| Compound | System | Method | Remark | a_iso(⁹¹Zr) [MHz] |
|---|---|---|---|---|
| baddeleyite (ZrO2) | V(O)-V(O), charge -1, spin 1/2, on the O site with 4 Zr at a mean 2.21 Å and the O site with 4 Zr at a mean 2.21 Å, about Ci symmetry, nucleus: Zr with 5 O at 2.06 to 2.26 Å, with the most spin, mean of 2 alike | r2SCAN on HSE06 geometries | hardly checked against measurements for such a metal; much of the isotropic part may be the PAW potential's error; the isotropic part is numerically unsure by about 3 MHz; the orbital term is left out, and may be large; the isotropic part lacks core polarization; in a test radical the isotropic part was over 25% off the all-electron value | -8.22 |